compound, space group, system, theory, result
MnSn, P4/mmm, -, GGA-PBEsol, net magnetic moment μ 1.68 μ_B/atom
Hf3CN2, #12, "-3% (001) biaxial strain, out-of-plane dimension fixed", r²SCAN, electronic density of states near the Fermi level (within about 0.4 eV) 0.228 states/eV per atom; strain energy Es 52.10 meV per atom; avg. in-plane stress (+ = tension) -25.30 GPa